Calculated properties

crystal	space group	system	functional	remark	result
clean Ru(0001) surface	-	reaction [C6H13S]* + RuO4 → [C6H13S]ORuO3* at a full inhibitor layer of hexanethiol (bound by HexSH → C6H13S* + ½ H2; 5.7 per nm²), 1.57 nm² periodic slab, gas held at 10 Pa	transition-state theory on rev-vdW-DF2//r2SCAN+rVV10	not checked against measurements; each molecule is taken to wait as the bound ion; from a constrained structure, not a true saddle; the top may be a constrained point on the way into the layer; with estimated vibrations	decadic logarithm of the reverse reaction rate constant, k in s⁻¹, at 250 °C 0.0; log10 of the reactive sticking probability at 250 °C -5.4
SiHN(C(CH3)(NCH(CH3)2))(CH(CH3)2) adsorbed on Ni-terminated δ-Ni2Si(100) (axes b < a < c)	-	-	rev-vdW-DF2	-	r(N–Si) within the adsorbate 1.79 Å; r(Si–H) within the adsorbate 1.71 Å
ZnF2(110) slab	-	reaction Zn(NH3)* + 2 F* → Zn vacancy + ZnF2(NH3)(g) at a top Zn atom (originally bonded to 5 F), 1.65 nm² supercell	rev-vdW-DF2//r2SCAN+rVV10	not checked against measurements	energy required for desorption of the etch product 3.74 eV
Si-N hydrolysis step in acidic wet etching of SiBN (modeled by the Si(NH2)3-NHBH2 cluster) with aqueous H3O⁺	-	associative attack at 1 molar etchant, with 3 more water molecules included explicitly	ωB97M-V/SMD//B3LYP-D4	this method missed its lab check; probably overstates the barrier, as another protonated group would leave first; ωB97M-V's Si-N barriers are far below those from measured etch rates	ΔE‡_elec(gas) contribution to ΔG‡ (25 °C) 203.3 kJ/mol; continuum solvation component of the Gibbs free energy barrier at 25 °C -70.3 kJ/mol; ZPE correction to the activation free energy at 25 °C -14.5 kJ/mol; thermal enthalpy component of the free energy barrier at 25 °C -2.9 kJ/mol; entropy term (-TΔS) of the free energy barrier at 25 °C 6.2 kJ/mol
hydroxylated monoclinic HfO2 (-111) facet with 2.3 terminal OH and 2.3 μ-OH groups per nm²	-	C atom (bonded to 3 F and C; one of 2 alike) of intact adsorbed hexafluoroacetylacetone (enol), θ = 0.76 nm⁻²	r2SCAN on r2SCAN+rVV10 geometries	at best metastable, as a reacted form is lower; a bond of the surface opens	Bader atomic charge q(C) in the electronic ground state 1.82 e; q_Bader(C) with the core hole (hole charge included) 0.91 e; adsorbate Bader electron gain in the core-hole state (overstates charge transfer) 0.19; max–min spread in initial-state C 1s chemical shifts among like atoms 0.14 eV
elementary step SiH2SiH2* → 2SiH2* on silicon-terminated IrSi(011) (indexed with b < a < c)	-	-	rev-vdW-DF2	-	Si–Si separation in the transition state of the bond undergoing scission 3.25 Å; transition-state imaginary-mode wavenumber with immobile slab atoms, sign dropped 96 1/cm; net atomic Bader charges summed over the adsorbate in the transition state 0.98 e; zero-point energy contribution to the forward activation barrier -0.02 eV
Cl adsorbed on clean GaAs(110), coverage 4.4 nm⁻²	-	removal of one surface atom as GaCl3(g), 1.35 nm² supercell	rev-vdW-DF2//r2SCAN+rVV10	not checked against measurements; a rebuilt layer, which a real surface needn't reach; an upper bound	ΔE_removal at the most favorable site found, with any ligands drawn from the surface 2.73 eV
monoclinic InGaZnO4	P2/m	Ir-on-Ga substitution, cation-ordered structure, total magnetic moment 1 μB for q = +1 and 2 μB for q = 0	r²SCAN	such energies were too low in their lab check	vertical absorption energy for exciting an electron from the defect at charge 0 to the conduction band 1.40 eV; Eem for hole capture at q = 0 (vertical, if radiative) 0.40 eV